Calculations on the (11-20) surface of delafossite CuInO2 [R-3m] (10.1 Å film) with PBEsol+D3 (remark: doubtful: it includes the strain energy of another functional's geometry) yield a surface energy of 1.18 J/m2. With DFT-PBEsol, we obtain for a neutral vacant aluminum site in Sc3Al2N5 [C2/m, monoclinic] (30-atom simulation cell) (remark: doubtful) a net spin moment of the cell of 0.385 μB and a largest spin moment on one atom of 0.066 μB.